{"formula": "polar orthorhombic Hf0.5Zr0.5O2(111) thin film (space group Pca2_1) with rhodium (111) top and bottom electrodes shorted together", "case": "6 cation planes thick, ordered alloy, fcc Rh strained to fit the film, abrupt single-domain model, polarization counted from cubic fluorite, with 1/2 O removed for each outermost cation at its top interface, polarized toward the top interface, planes counted from the interface that the polarization points away from", "xc": "r2SCAN+rVV10", "remark": "not checked against measurements", "out-of-plane polar shift between the cation and anion sublattices at cation layer 1 [Å]": 0.13, "out-of-plane polar shift between the cation and anion sublattices at cation layer 2 [Å]": 0.17, "out-of-plane polar shift between the cation and anion sublattices at cation layer 3 [Å]": 0.16, "out-of-plane polar shift between the cation and anion sublattices at cation layer 4 [Å]": 0.16, "out-of-plane polar shift between the cation and anion sublattices at cation layer 5 [Å]": 0.16}
{"formula": "the aqueous equilibrium [Ce(H2O)8]³⁺ + C6H6NO6³⁻ ⇌ [Ce(C6H6NO6)(H2O)5] + 3 H2O", "case": "ligand, in any protonation state: nitrilotriacetate", "xc": "r2SCAN-D4/SMD//B3LYP-D4 with no outer waters", "remark": "the same calculation in ωB97M-V/SMD missed its lab check; the method's mean absolute error on like measurements is 10.1 log units; Ce's f orbital was held fixed, which can move it by several kJ/mol", "log10 of the stability constant at 25 °C": 29.5}
{"formula": "a single Co adatom on Rh(111) under 1.5% of biaxial tension", "xc": "transition-state theory on r2SCAN+rVV10 with PBEsol's prefactor", "remark": "not checked against measurements; the slab's magnetism may be an artefact; only a scale, as the barrier is under 3 kT", "Γ_hop per path in the easiest direction at 400 °C [s⁻¹]": 2.8e+11}
{"formula": "non-crystalline In–Ga–Zn oxide with [In]:[Ga]:[Zn] = 1:3:2", "case": "hydroxyl's O at interstitial H (charge +1)", "xc": "r2SCAN with a full core hole", "remark": "such values missed their lab check; a learned potential made the glass; some sites include a lasting rearrangement of the glass", "lowest O K-edge XAS centroid among 35 sites (528–548 eV window, 1 eV broadening, aligned to the experimental peak of ZnO) [eV]": 538.88, "O K-edge absorption centroid (528–548 eV, 1 eV broadening, calibrated to the measured ZnO peak, maximum over 35 sites) [eV]": 540.04, "site-to-site scatter of the normalized first moment of the O K-edge absorption spectrum (1σ, 35 sites) [eV]": 0.28, "site-averaged O K-edge XANES centroid for O coordinated by 2 Ga (3 sites, range 528–548 eV, broadening 1 eV, aligned to the experimental ZnO peak) [eV]": 539.60, "centre of gravity of the oxygen K-edge absorption spectrum in the range 528–548 eV (broadened by 1 eV, calibrated to the experimental ZnO peak), mean for the 5 sites with 1 Ga and 1 Zn nearest neighbours [eV]": 539.42, "centre of gravity of the oxygen K-edge absorption spectrum in the range 528–548 eV (broadened by 1 eV, calibrated to the experimental ZnO peak), mean for the 3 sites with 1 Ga and 2 Zn nearest neighbours [eV]": 539.71}
{"formula": "α-Al2O3", "case": "vacancy–Y complex (Va_O–Y_Al), total spin moment of 0 μB in the 0 charge state and 1 μB in the -1 charge state", "xc": "HSE06 hybrid DFT", "(0/-) thermodynamic transition level above the valence band edge [eV]": 6.91, "(0/-) thermodynamic transition level below the conduction band edge [eV]": 1.20}
{"formula": "NCO⁺ formation by elimination of neutral V(NCO)3 from gas-phase V(NCO)4⁺", "xc": "ωB97M-V//ωB97X-D3(BJ)", "remark": "not checked against measurements; a structure keeps a stray imaginary mode", "dissociation energy (T = 0 K) [eV]": 5.97}
{"formula": "HfZrO4", "sg": "Pc", "case": "La on Hf's site next to a vacancy of O, polar orthorhombic phase, Hf and Zr in alternate (001) planes, charge -1, on the O site with 2 Hf at 2.04 to 2.13 Å and 1 Zr at 2.17 Å, atom: O with 2 Zr at 2.10 to 2.24 Å, 1 Hf at 2.15 Å and 1 La at 2.47 Å, 2.5 Å from the defect", "xc": "PBEsol ΔSCF on r2SCAN geometries", "remark": "such values missed their lab check", "ΔEB(O 1s) relative to the same site in the perfect lattice [eV]": -0.50, "ΔEB(O 1s) relative to the perfect-crystal O site average [eV]": -0.27}
{"formula": "interstitial hydrogen in amorphous aluminum tin zinc oxide (Al:Sn:Zn = 1:2:4)", "case": "defect charge -1, Sn–H bond of 1.76 Å, H to nearest O 2.60 Å", "xc": "r2SCAN meta-GGA", "remark": "a learned potential made the glass; this method's wavenumbers just missed their lab check", "highest harmonic vibrational frequency of H [1/cm]": 1719, "H Bader charge [e]": -0.41}
{"formula": "initially clean ZrN(100) after adsorption of 19.1 O atoms per nm²", "case": "removal of one surface atom as NO(g), surface area of 0.84 nm² per cell", "xc": "r2SCAN+rVV10", "remark": "not checked against measurements; a rebuilt layer, which a real surface needn't reach; an upper bound; the slab may be too thin", "E_rem, lowest value among the sites found, any ligands sourced from the surface [eV]": 3.74}
{"formula": "gas-phase abstraction reaction of HfF4 with GeH3 to give HfF3 and GeH3F", "xc": "PW6B95-D3(BJ)//ωB97X-D3(BJ)", "remark": "the same calculation in ωB97M-V missed its lab check on transition metals' reaction enthalpies; strong spin-orbit coupling is left out", "enthalpy change of the reaction at 298 K [kJ mol⁻¹]": 126.0}
{"formula": "inward diffusion of O on N-terminated ε-TaN (10-11)", "case": "starting at the energetically preferred surface site and ending at the preferred site in the first 2.15 Å below the surface, 1.2 O atoms/nm²", "xc": "rev-vdW-DF2", "remark": "not checked against measurements", "overall activation barrier Ea (not ZPE-corrected) [eV]": 2.63, "barrier zero-point correction ΔZPE [eV]": 0.01, "frequency factor at 300 °C [s⁻¹]": 4e+12}
{"formula": "AlN(0001), with three F for every four top Al atoms, after replacing 6.0 N per nm² by 3 F each", "case": "1.00 nm² cell", "xc": "r2SCAN+rVV10", "remark": "a rebuilt layer, which a real surface needn't reach; the polar slab has an unscreened field", "energy of the highest occupied electronic state in the slab's upper half, with the vacuum level at zero [eV]": -7.52, "lowest unoccupied state in the upper half of the slab, referenced to the vacuum level [eV]": -3.14}
{"formula": "MgZnO2 (Pmc21) with In on 12.5% of the Zn sites (2.6×10²¹ cm⁻³)", "case": "ordered alloy, periodic array of neutral dopants, at the undoped r2SCAN lattice, no spin-orbit coupling", "xc": "LAK on r2SCAN geometries", "remark": "not checked against measurements", "EF − EC (rigid-band approximation, undoped host at the same electron concentration) [eV]": 1.553, "rigid-band density of states at the Fermi level of the undoped host at the same electron concentration [per eV per cm³]": 3.4e+21}
{"formula": "second transition state in the aqueous cleavage of the Si-N bond of Si(CH3)(NH2)2-NHSiH3 (a cluster model of SiCN) by HO2⁻ (keeping its O-O bond)", "case": "3 further explicit waters, etchant at 1 mol/L, associative path; at this point: H transfer", "xc": "ωB97M-V/SMD//B3LYP-D4", "bond order (Wiberg) of the Si–N linkage to the departing fragment": 0.45, "intrinsic atomic orbital (IAO) charge on the Si center [e]": 1.63, "intrinsic atomic orbital (IAO) charge of the departing nitrogen [e]": -1.05}
{"formula": "gaseous Rh(acac)", "case": "name: (acetylacetonato)rhodium", "xc": "G0W0@ωB97X-D3(BJ)//ωB97X-D3(BJ)", "remark": "not checked against measurements; a ground state's spin is unsure; spin-contaminated", "electron binding energy of occupied level 13, numbered downward from the highest with degenerate levels taken together [eV]": 15.0, "electron binding energy of occupied level 14, numbered downward from the highest with degenerate levels taken together [eV]": 16.0, "electron binding energy of occupied level 15, numbered downward from the highest with degenerate levels taken together [eV]": 16.4, "electron binding energy of occupied level 16, numbered downward from the highest with degenerate levels taken together [eV]": 17.5, "electron binding energy of occupied level 17, numbered downward from the highest with degenerate levels taken together [eV]": 19.2, "electron binding energy of occupied level 18, numbered downward from the highest with degenerate levels taken together [eV]": 22.5}
{"formula": "Cu", "sg": "Fm-3m", "case": "randomly distributed substitutional Nb on Cu sites, N_defects/N_sites = 2.9/100", "xc": "GGA-PBEsol", "D_calc [g/cm^3]": 9.27, "volume dilatation referred to a perfect lattice of as many sites (uncertain by no less than 0.5 percentage points) [%]": 2.4}
{"formula": "reaction cyclo[CH2CHCHCHCHCH]* → C6H6* + H* on Si/Ti-terminated Ti5Si3(0001)", "xc": "r2SCAN+rVV10//rev-vdW-DF2", "remark": "the same calculation in rev-vdW-DF2 missed its lab check; run without spin, with rev-vdW-DF2's change with spin added; the program warned about an electronic state", "barrier height from the adsorbed reactant to the transition state [eV]": 0.67}
{"formula": "Al(CH3)3* → Al(CH3)2* + CH3* elementary step on ruthenium (0001) with 2.5 acac ligands per square nanometre", "case": "1.59 nm² cell, acac: acetylacetonate", "xc": "harmonic transition-state theory on RPBE//rev-vdW-DF2", "remark": "the barrier may be too low, as DFT didn't follow the whole path; any barrier to entering the layer is left out; the saddle is mainly another motion than the bond's breaking; may be too fast, as any rise to the separated fragments isn't counted", "log₁₀ of the reaction probability per gas-surface collision at 300 °C, without blocking by the layer": -8.8}
{"formula": "surface reaction SiH2N(C(CH3)(NCH3))(CH3)(ads) → SiHN(C(CH3)(NCH3))(CH3)(ads) + H(ads) on CoSi2(110) (Co/Si termination)", "xc": "rev-vdW-DF2", "remark": "not checked against measurements", "ΔE of reaction with adsorbates at infinite separation [eV]": 0.07}
{"formula": "Si2H6 adsorbed on Ni/Si-terminated NiSi(111) precovered with 1.9 Me-amd per nm²", "case": "1.54 nm² cell, Me-amd: N,N'-dimethylacetamidinate", "xc": "r2SCAN+rVV10//rev-vdW-DF2", "remark": "the same calculation in rev-vdW-DF2 missed its lab check on clean surfaces; an adsorbed state may be short-lived; the search may have missed a lower arrangement of the layer", "ΔE_ads (negative for stable adsorption) [eV]": -0.52}
{"formula": "TiB2", "sg": "P6/mmm", "case": "AlB2-type phase, stretched in the [2-1-10] direction under uniaxial stress conditions", "xc": "r2SCAN meta-GGA", "lowest phonon frequency at 15% tensile strain (small-supercell wavevectors, translational modes excluded, negative if imaginary) [THz]": 5.66, "lowest phonon frequency at 17.5% tensile strain (small-supercell wavevectors, translational modes excluded, negative if imaginary) [THz]": 4.90}
{"formula": "TaSi2", "sg": "P6222", "case": "free-standing 0.78 nm thick (10-11) film, 20 atomic layers, both faces Si-terminated and cut 0.67 Å above the next Si layer, 300 K, current along [11-2-3]", "xc": "r2SCAN meta-GGA", "remark": "not checked against measurements", "width-normalized ballistic conductance [G₀/nm]": 1.90, "ballistic electrical conductance divided by cross-section area [×10¹⁵ S/m²]": 0.190, "ballistic conductance per unit area relative to bulk": 0.506, "conductivity relative to bulk at the same constant relaxation time": 0.169}
{"formula": "bare monoclinic HfO2(001)", "case": "surface O atom (bonded to 2 Hf, and to Si of the adsorbate; 0.1 Å above the adsorbate-free surface's top heavy atom) beside reacted SiF4 (split into F3Si (on Hf and O) and F (on Hf)), coverage 0.95 per nm²", "xc": "r2SCAN ΔSCF on r2SCAN+rVV10 geometries", "remark": "its lab check passed, but had no case like this; the surface is metastable, as it has a lower form; other products may be lower", "BE(O 1s) relative to E_vac of the surface prior to adsorption (single-line experimental calibration) [eV]": 538.06, "O 1s CLS relative to the substrate component [eV]": 2.01, "initial-state component of the O 1s binding energy shift with respect to the substrate line [eV]": 1.03, "relaxation contribution to the O 1s chemical shift with respect to the substrate peak [eV]": 0.98}
{"formula": "Si", "case": "Pt–In complex (Pt_Si–In_Si), charge 0, spin 1/2, about Cs symmetry, nucleus: Si with 1 Pt at 2.32 Å and 3 Si at 2.34 to 2.39 Å, 4.02 Å from the atom with the most spin, mean of 2 alike", "xc": "HSE06 hybrid DFT", "integrated spin magnetization in the atom's Voronoi volume [electrons]": 0.068, "s-orbital spin population in the atom's PAW sphere [electrons]": 0.003, "net p-electron spin within the atom's projector augmented-wave sphere [electrons]": 0.018, "d contribution to the site's PAW-sphere spin magnetisation [electrons]": 0.004}
{"formula": "the gas-phase dissociative ionization e⁻ + Cr(CO)5(OH2) → Cr(CO)5 + H2O⁺ + 2 e⁻", "xc": "PBE0-D3(BJ)//ωB97X-D3(BJ)", "remark": "not checked against measurements", "thermodynamic threshold energy at 0 K [eV]": 13.14}
{"formula": "OH-terminated α-cristobalite SiO2(101) with 4.9 single Si-OH groups per nm²", "case": "band of the free O-H stretch of hydrogen-bonded OH2 bonded to Mg (one mode per cell) at the reacting site before the step Mg-O-H* + HfCl4 → Mg-O-HfCl3* + HCl (earlier: MgCp2 binds at O-H and loses Cp as CpH, then H2O replaces the grafted group's Cp with OH, releasing CpH), in-plane cell area of 1.6 nm²", "xc": "GGA-PBEsol", "remark": "other bonds also changed, which the equation doesn't show", "mean length of the bonds involved in the stretch [Å]": 0.970}
{"formula": "silicon (amorphous, hydrogenated, 10 at.% H, cell formula H12Si108)", "case": "reaction Si-H + NH3 → Si-NH2 + H2 of one molecule with one Si-H bond, avg. over 3 typical bond sites", "xc": "r2SCAN+rVV10", "remark": "this method missed its lab check on reaction energies; a learned potential made the glass; some cells of the glass have a lower form", "energy of reaction (referenced to the free gas and pristine glass, with the byproduct desorbed to the gas phase, negative when favorable) [eV]": -0.12}
{"formula": "the gas-phase reaction Y(OMe)3 + NH3 → Y(NH2)(OMe)2 + MeOH", "xc": "PBE0-D3(BJ)", "remark": "not checked against measurements", "ΔS_rxn at 298 K and 1 bar [J/(mol K)]": 11}
{"formula": "zinc blende AlN with Be on 8.33% of the cation sites and Hf on 8.33% of the cation sites", "case": "stress-free, one quasi-random Al40Be4Hf4N48 cell", "xc": "GGA-PBEsol", "remark": "not checked against measurements", "a-axis length [Å]": 4.394}
{"formula": "wurtzite GaN", "sg": "P63mc", "case": "As on N's site next to Mn on Ga's site, charge +2, spin 1, about C3v symmetry, nucleus: Ga with 4 N at 1.93 to 2.03 Å, 3.26 Å from the atom with the most spin, mean of 6 alike", "xc": "PBEsol on HSE06 geometries", "⁶⁹Ga nuclear quadrupole coupling eQV_zz/h [MHz]": 25.3, "integrated spin magnetization in the atom's Voronoi volume [electrons]": 0.006}
{"formula": "Ta2C", "sg": "P-3m1", "case": "Ge dopant on a C site, chemical potentials bounded by the elemental phases or spontaneous vacancy formation, competing compounds not considered", "xc": "r2SCAN meta-GGA", "remark": "not checked against measurements", "Ge impurity formation energy in the Ta-rich limit, referenced to bulk Ge [eV]": 2.94, "Ge impurity formation energy in the C-rich limit, referenced to bulk Ge [eV]": 5.13}
{"formula": "amorphous In-Ga mixed oxide with a molar In-to-Ga ratio of 1:2", "case": "O atom (bonded to 2 In and 1 Ga; 2.97 Å from the defect) at an O vacancy with one H 2.7 Å away (charge -1; as H on metal; the missing O was bonded to 1 In and 2 Ga; the metals nearest to the vacant site are Ga at 0.8 Å, In at 2.3 Å, Ga at 2.8 Å, Ga at 3.2 Å and Ga at 3.5 Å)", "xc": "r2SCAN meta-GGA", "remark": "not checked against measurements; a learned potential made the glass; metals trap two of the electrons, and in HSE06 such forms are almost never as stable as charge +1; without the cell's charged background, about 0.2 eV higher per unit of positive charge; with the core hole its sign may differ", "O 1s XPS binding energy shift (initial-state approximation) referenced to the mean of all O sites in the defect-free film [eV]": -0.57, "defect-induced initial-state shift in the O 1s binding energy of the same atom [eV]": 0.10}